Computed values

Formula  Symmetry  Case  Method  Remark  Result
tetragonal WSi₂ (tungsten disilicide)  I4/mmm  unsupported (110) film with a thickness of 2.95 nm, made, 13 atomic layers, 300 K, current along [1-1-1]  PBEsol + non-self-consistent spin-orbit coupling on rescaled r2SCAN geometries  not checked against measurements  width-normalized ballistic conductance at ΔEF = -0.2 eV 10.9 G₀/nm; width-normalized ballistic conductance at ΔEF = -0.1 eV 9.27 G₀/nm; width-normalized ballistic conductance at ΔEF = +0.1 eV 8.99 G₀/nm; width-normalized ballistic conductance at ΔEF = +0.2 eV 9.46 G₀/nm
cubic TaC (tantalum carbide)  Fm3̄m  unsupported (110) film with a thickness of 1.11 nm, made, 7 atomic layers, 300 K, current along [001]  r2SCAN  not checked against measurements  width-normalized ballistic conductance at ΔEF = -0.2 eV 9.95 G₀/nm; width-normalized ballistic conductance at ΔEF = -0.1 eV 9.97 G₀/nm; width-normalized ballistic conductance at ΔEF = +0.1 eV 10.6 G₀/nm; width-normalized ballistic conductance at ΔEF = +0.2 eV 10.6 G₀/nm
hexagonal Re (rhenium)  P6₃/mmc  unsupported (101̄1) film with a thickness of 2.95 nm, made, 28 atomic layers, both faces Re-terminated and cut 0.35 Å above the next layer, 300 K, current along [11-2-3]  RPBE on rescaled r2SCAN geometries  not checked against measurements  width-normalized ballistic conductance at ΔEF = -0.2 eV 30.4 G₀/nm; width-normalized ballistic conductance at ΔEF = -0.1 eV 29.5 G₀/nm; width-normalized ballistic conductance at ΔEF = +0.1 eV 24.4 G₀/nm; width-normalized ballistic conductance at ΔEF = +0.2 eV 25.8 G₀/nm
orthorhombic Ru₂Si  Pnma  unsupported (100) film with a thickness of 0.7 nm, made, 16 atomic layers, both faces Ru-terminated and cut 0.18 Å above the next Si layer, 300 K, current along [010]  r2SCAN  not checked against measurements; magnetic here, unlike the bulk, perhaps spuriously; functionals differ widely on its moments  width-normalized ballistic conductance at ΔEF = -0.2 eV 7.37 G₀/nm; width-normalized ballistic conductance at ΔEF = -0.1 eV 6.95 G₀/nm; width-normalized ballistic conductance at ΔEF = +0.1 eV 6.91 G₀/nm; width-normalized ballistic conductance at ΔEF = +0.2 eV 6.09 G₀/nm
Ru2Al3  I4/mmm  free-standing 2.86 nm thick (001) film, 20 atomic layers, both faces Al-terminated and cut 1.26 Å above the next Ru layer, 300 K, current along [110]  r2SCAN  not checked against measurements  width-normalized ballistic conductance at ΔEF = -0.2 eV 21.1 G₀/nm; width-normalized ballistic conductance at ΔEF = -0.1 eV 19.4 G₀/nm; width-normalized ballistic conductance at ΔEF = +0.1 eV 17.0 G₀/nm; width-normalized ballistic conductance at ΔEF = +0.2 eV 15.9 G₀/nm
PdSi  Pnma  free-standing 0.61 nm thick (001) film, 8 atomic layers, both faces Si-terminated and cut 0.73 Å above the next Pd layer, 300 K, current along [010]  PBEsol on rescaled r2SCAN geometries  not checked against measurements  width-normalized ballistic conductance at ΔEF = -0.2 eV 7.14 G₀/nm; width-normalized ballistic conductance at ΔEF = -0.1 eV 6.78 G₀/nm; width-normalized ballistic conductance at ΔEF = +0.1 eV 5.68 G₀/nm; width-normalized ballistic conductance at ΔEF = +0.2 eV 5.61 G₀/nm
cubic Al (aluminum)  Fm3̄m  unsupported (111) film with a thickness of 0.69 nm, made, 3 atomic layers, with 7.3 N atoms/nm² adsorbed in an ordered layer on the top face, 300 K, current along [1-21]  RPBE on rescaled r2SCAN geometries  not checked against measurements  width-normalized ballistic conductance at ΔEF = +0.2 eV 7.26 G₀/nm
cubic Pt (platinum)  Fm3̄m  unsupported (111) film with a thickness of 0.68 nm, made, 3 atomic layers, with 7.5 H atoms/nm² adsorbed in an ordered layer on the top face, 300 K, current along [1-21]  PBEsol  not checked against measurements  ballistic conductance divided by width (Gb/W) 13.8 G₀/nm; Sharvin conductance per unit cross section GSh/A 1.57 ×10¹⁵ S/m²; ballistic conductance per unit area relative to bulk 0.726; CRTA conductivity divided by the bulk value at identical τ 0.630; ballistic conductance ratio G/G_clean (same crystallographic direction) 0.869
tetragonal MoSi₂ (molybdenum disilicide)  I4/mmm  unsupported (101) film with a thickness of 1.19 nm, made, 12 atomic layers, both faces Si-terminated and cut 0.99 Å above the next Mo layer, with 7.4 H atoms/nm² adsorbed in an ordered layer on the top face, 300 K, current along [1-1-1]  r2SCAN  not checked against measurements  width-normalized ballistic conductance at ΔEF = -0.2 eV 3.80 G₀/nm; width-normalized ballistic conductance at ΔEF = -0.1 eV 4.26 G₀/nm; width-normalized ballistic conductance at ΔEF = +0.1 eV 4.04 G₀/nm; width-normalized ballistic conductance at ΔEF = +0.2 eV 4.08 G₀/nm
tetragonal Ta₂Si (ditantalum silicide)  I4/mcm  unsupported (100) film with a thickness of 0.41 nm, made, 4 atomic layers, both faces Si-terminated, 300 K, current along [010]  PBEsol on rescaled r2SCAN geometries  not checked against measurements  ballistic conductance divided by width (Gb/W) 3.11 G₀/nm; Sharvin conductance per unit cross section GSh/A 0.588 ×10¹⁵ S/m²; ballistic conductance per unit area relative to bulk 1.49; CRTA conductivity divided by the bulk value at identical τ 1.28
cubic AlPt  P2₁3  unsupported (100) film with a thickness of 1.22 nm, made, 10 atomic layers, both faces Al/Pt-terminated and cut 0.92 Å above the next Al/Pt layer, with 4.2 N atoms/nm² adsorbed in an ordered layer on the top face, 300 K, current along the more conductive in-plane <100> axis  r2SCAN  not checked against measurements; the adsorbed layer is unstable against desorbing as molecules  ballistic conductance divided by width (Gb/W) 3.72 G₀/nm; Sharvin conductance per unit cross section GSh/A 0.236 ×10¹⁵ S/m²; ballistic conductance per unit area relative to bulk 1.17; CRTA conductivity divided by the bulk value at identical τ 0.931; ballistic conductance ratio G/G_clean (same crystallographic direction) 0.744
Mo2N  I41/amd  free-standing 0.21 nm thick (100) film, 1 atomic layer, 300 K, current along [010]  r2SCAN  not checked against measurements; magnetic here, unlike the bulk, perhaps spuriously  ballistic conductance divided by width (Gb/W) 2.77 G₀/nm; Sharvin conductance per unit cross section GSh/A 1.01 ×10¹⁵ S/m²; ballistic conductance per unit area relative to bulk 1.09; CRTA conductivity divided by the bulk value at identical τ 1.11; fraction of the ballistic conductance carried by the more conductive spin channel 50 %
cubic CoSi (cobalt monosilicide)  P2₁3  unsupported (110) film with a thickness of 0.62 nm, made, 12 atomic layers, both faces Si-terminated and cut 0.58 Å above the next Co/Si layer, with 3.7 O atoms/nm² adsorbed in an ordered layer on the top face, 300 K, current along [1-10]  PBEsol on rescaled r2SCAN geometries  not checked against measurements; functionals differ widely on its moments  ballistic conductance divided by width (Gb/W) 2.86 G₀/nm; Sharvin conductance per unit cross section GSh/A 0.357 ×10¹⁵ S/m²; ballistic conductance per unit area relative to bulk 4.70; CRTA conductivity divided by the bulk value at identical τ 4.17; majority-spin ballistic conductance fraction G_maj/(G_maj + G_min) 57 %; ballistic conductance ratio G/G_clean (same crystallographic direction) 0.907